Crystal & Space group & Case & Method & Theoretical band gap [eV] \\
\hline
MoO$_{4}$Sr & No. 63 & (100) surface plane, film thickness 3.8 Å & HSE12 & 6.45 \\